DFT results

Shear displacement of 1/2[1-10] across the (111) slip plane in silicon [Fd-3m] (shuffle-set slip, in-plane biaxial strain of −2% (negative = compressive)) was studied in PBEsol on r²SCAN geometries (remark: not checked against measurements), where its unstable stacking-fault energy, relaxed only along the normal equals 1362 mJ/m².
Within r²SCAN, substitutional Sn on the Ta site in amorphous Ta75Si25 (sample mean, one value per site) (remark: not checked against measurements; a learned potential made the glass) is found to have an E_f of the substitutional defect relative to bulk Sn and bulk Ta of 1.16 eV.
Glide by [10-1] on the (101) slip plane of titanium dioxide [P4_2/mnm] (cut between adjacent atomic planes with a spacing of 0.76 Å) was studied in r²SCAN, where its modulus of the Burgers vector for this slip equals 5.463 angstrom.
Within PBE0-D3(BJ), the gas-phase reaction Ge(NEt2)2 → Ge(NEt2) + NEt2 is found to have an initial-state Ge-N bond length for the ligand that is lost of 1.846 angstrom, a total Wiberg-Mayer bond order to the dissociating ligand of 1.06, a relaxed force constant of the bond that breaks of 318 N/m, a net charge on the dissociating ligand in the undissociated reactant from Bader analysis of -0.52 e and a vertical electronic dissociation energy (unrelaxed fragments) of 298 kJ/mol.
A C atom (in C3H9Si; bonded to 3 H and Si; one of 3 alike) of reacted SiMe3Cl (split into C3H9Si (on O) and Cl (on Mg)) on bare MgO(100) (coverage 0.71 per nm²) was studied in HSE06 ΔSCF on r²SCAN+rVV10 geometries (remark: its lab check passed, but had no case like this; other products may be lower), where its C 1s XPS peak position on a binding-energy scale zeroed at the adsorbate-free surface's vacuum level and calibrated with one measured line equals 288.67 eV.
Within ωB97M-V//r²SCAN+rVV10, the reaction Hf* + 4 Cl* + C2H6(g) → Hf vacancy + HfCl3(C2H5)(g) + HCl(g) at a top Hf atom (originally bonded to 4 O and 3 Cl) on Cl-terminated (-111) surface of monoclinic HfO2 with 9.2 Cl atoms per nm² (1.31 nm^2 surface supercell) (remark: r2SCAN+rVV10 missed its lab check on which materials etch; includes the strain of a crowded layer; may include a rearrangement of the surface) is found to have an overall ΔE per removed atom of 3.86 eV.
Within r²SCAN + SOC + Boltzmann transport with a constant mean free path, Zr5ZnSn3 [P6_3/mcm] (structure optimized with r2SCAN) (remark: the same calculation in r2SCAN missed its lab check; so anisotropic that a polycrystal's value can lie far from the mean) is found to have an apparent carrier concentration from the magnitude of the mean Hall coefficient at 295 K of 3.20 ×10²² cm⁻³ and a μ_H(295 K) per nm of mean free path of 0.893 cm²/Vs.
A substitutional nitrogen atom (N_C) in cubic diamond (carbon) (ground-state structure at each charge state q) was studied in DD-r²SCAN, where its lowest principal value of the defect elastic dipole, q = -1, Fermi energy at the valence-band maximum (expansion positive) equals -4.7 eV, its middle eigenvalue of the elastic dipole tensor, charge state -1, E_F at the valence band maximum (positive for lattice expansion) equals -4.7 eV and its largest elastic dipole eigenvalue at charge -1, Fermi energy at the valence-band maximum (positive if the lattice expands) equals 30.4 eV.
Within HISS, interstitial O in amorphous Ga-Zn oxide (Ga:Zn = 1:5) (at a site where it rests at charge 0 as a peroxide ion, with O bonded to Ga at 1.94 Å, Zn at 2.05 Å, Zn at 2.23 Å, and O bonded to Zn at 1.97 Å, Zn at 2.14 Å, Fermi level at the conduction band minimum, against ½O2) (remark: a learned potential made the glass; not checked against measurements, and a related check on crystals missed; a single hole may be bound too weakly; one site in one model; a lower form of another sort isn't counted) is found to have a formation energy in charge state -1 of -0.42 eV.
Within ωB97M-V/SMD//B3LYP-D4, the second transition state in the aqueous oxidation of the Si-H bond of SiH2(GeH3)-H (a cluster model of SiGe) by HO2⁻ (3 further explicit waters, etchant at 1 mol/L, multistep oxidation; at this point: H-O forms, Si-H breaks, O-O breaks and H transfer) (remark: probably too high, as this functional overestimates saddles with a long O-O bond) is found to have a Wiberg bond index (WBI) for the Si-H bond to the departing group of 0.52, an IAO partial charge of the central Si of 0.69 e and a leaving H atom charge (IAO) of -0.18 e.
One CO molecule in porous carbon-doped oxide (SiCOH) with a methyl-to-silicon ratio of 2:3 (Si27C18O45H54 supercell) (deepest energy well in a single cell, centered 2.65 Å from the closest atom of the undisturbed matrix, with a closest contact of 2.78 Å between O and H) was studied in r²SCAN+rVV10 (remark: not checked against measurements; the glass is a bond-switching model), where its insertion energy (from the gas phase, negative when bound) equals -0.22 eV and its zero-point correction to the dissolution energy equals 0.02 eV.
A Zn atom (bonded to 3 O; to 4 O without the defect; 2.00 Å from the defect) at an O vacancy (charge 0; the missing O was bonded to 2 In and 3 Zn; nearest metals Zn at 2.0 Å, In at 2.0 Å, Zn at 2.1 Å, In at 2.2 Å and Zn at 2.5 Å) in amorphous In-Zn oxide (In:Zn = 1:2) was studied in r²SCAN (remark: not checked against measurements; a learned potential made the glass; it may ionize in a larger cell; with the core hole its sign may differ), where its Zn 1s binding energy shift without final-state effects, relative to the Zn average in the defect-free film equals 0.59 eV and its defect-induced initial-state shift in the Zn 1s binding energy of the same atom equals 0.18 eV.
Within r²SCAN+rVV10, the reaction La-O + NH3 → La-NH2 + H-O of one molecule with one La-O bond in amorphous LaAlO3 (at one 2.45 Å bond picked as typical, with the attacked La bonded to 6 O, and the leaving O to 1 Al and 3 La at angles of 99°, 112° and 121° to the bond) (remark: a learned potential made the glass; other bonds change too; the attacked bond doesn't fully break) is found to have a zero-point energy correction to the reaction energy (relative to the free gas and the empty glass) of 0.09 eV.
Within LAK on r²SCAN geometries, an O atom (bonded to 4 In at 2.10 to 2.35 Å) in amorphous In-Ga-Zn-O (In:Ga:Zn = 5:1:6) (pristine, quenched model 4) (remark: such values missed their lab check; a learned potential made the glass) is found to have a ¹⁷O NMR quadrupolar coupling parameter C_Q of 3.08 MHz.
Within CCSD(T)//PBE0-D3(BJ), the gas-phase reaction Zn(iPr)2 + H2O → Zn(iPr)(OH) + C3H8 (remark: not checked against measurements) is found to have an enthalpy of reaction at 298 K of -78.0 kJ/mol.
Within HSE06 on r²SCAN geometries, an O atom (bonded to 2 In and 2 Ga; to 2 In and 1 Ga without the defect; 3.41 Å from the defect) at an O vacancy holding one H (charge +1; as H on metal; the missing O was bonded to 2 Ga and 1 Zn; nearest metals Ga at 1.8 Å, Ga at 2.0 Å, Zn at 2.7 Å, Zn at 2.9 Å and Zn at 3.2 Å) in a-InGaZnO4 obtained at a quenching rate of 3 K ps⁻¹ (remark: such values missed their lab check; a learned potential made the glass) is found to have a ¹⁷O NMR quadrupolar coupling parameter C_Q of -2.37 MHz.
The reaction [C5H13O2Si]* + Hf(OtBu)4 → OtBu* + [C5H13O2Si]Hf(OtBu)3* (Hf(OtBu)4 = tetrakis(tert-butoxo)hafnium) at a full inhibitor layer of trimethoxy(propyl)silane (bound by Si(nPr)(OMe)3 → SiC5H13O2* + CH2O* + ½ H2; 2.0 per nm²) on bare (110) face of tungsten (simulation cell cross-section 1.48 nm²) was studied in r²SCAN+rVV10 (remark: not checked against measurements; from a constrained structure, not a true saddle), where its E_TS relative to the separated reactants equals 4.46 eV and its E_a from the adsorbed state equals 5.53 eV.
HCl on Al-terminated Al3Ti(110) was studied in rev-vdW-DF2 (remark: this method missed its lab check on binding energies), where its harmonic free energy of adsorption at 10 Pa and 200 °C equals 0.67 eV, its harmonic free energy of adsorption at 10 Pa and 300 °C equals 0.86 eV and its harmonic free energy of adsorption at 10 Pa and 400 °C equals 1.04 eV.
Within RPBE//rev-vdW-DF2, CoF on Si-terminated CoSi2(111) (remark: the same calculation in rev-vdW-DF2 missed its lab check; some starts fell apart, so it may be short-lived) is found to have a reaction energy of formation from solid cobalt, gaseous HF and gaseous H2 of -0.48 eV.
the gas-phase reaction MoO2Br2 + Si(OH)(CH3)(OSiH3)2 → MoO(OSi(CH3)(OSiH3)2)(OH)Br2 (second reactant: a molecular model of a silanol beside a methyl; surface modeled: a low-k organosilicate) was studied in ωB97X-D3(BJ), where its atomic charge of Mo in the first reactant from Hirshfeld population analysis equals 0.83 e, its length of the reacting H–O bond in the second reactant equals 0.96 angstrom and its Mayer bond order (MBO) of the reactive H–O bond in the second reactant equals 0.93.
Within B2GP-PLYP-D3(BJ)//ωB97X-D3(BJ), the gas-phase dissociative ionization e⁻ + Hf(EtCp)(NMe2)3 → Hf(NMe2)3⁺ + EtCp + 2 e⁻ (remark: not checked against measurements) is found to have a thermochemical threshold at 0 K of 9.68 eV.
the surface reaction SiF2I_ads → SiF2_ads + I_ads on C54-type TiSi2(131) terminated by both Si and Ti atoms (axis convention a < b < c) was studied in rev-vdW-DF2 (remark: not checked against measurements), where its reaction energy at infinite separation of the adsorbed species equals -0.42 eV.
an isolated neutral Ne–Tl atom pair (most stable electronic state found within the spin-unrestricted approach) was studied in scalar-relativistic r²SCAN, where its N↑ − N↓ at 1.2 Å separation equals 1, its N↑ − N↓ at 1.3 Å separation equals 1, its N↑ − N↓ at 1.4 Å separation equals 1, its N↑ − N↓ at 1.5 Å separation equals 1, its N↑ − N↓ at 1.6 Å separation equals 1 and its N↑ − N↓ at 1.8 Å separation equals 1.
Mo(110) with Si in a quarter of its top layer was studied in r²SCAN+rVV10 (remark: the added element's arrangement is assumed), where its d-band center position of Mo in the first atomic layer, with E_F as zero equals -0.20 eV.